Compound	Symmetry	System	Theory	Remark	Lateral strain normal to both the tensile axis and [2-1-10] at 11.2% elongation [%]	Lateral strain normal to both the tensile axis and [2-1-10] at 12.5% elongation [%]	Lateral strain normal to both the tensile axis and [2-1-10] at 15% elongation [%]	Lateral strain normal to both the tensile axis and [2-1-10] at 17.5% elongation [%]
Ru	P63/mmc	ordered substitutional alloy with Sn occupying 1/16 of the Ru sites, neutral Ru15Sn cell of symmetry P-6m2, in tension along [0001], other stresses relaxed	r²SCAN	run without spin, though a magnetic state lies lower at the highest stress	-2.2	-2.4	-2.8	-3.2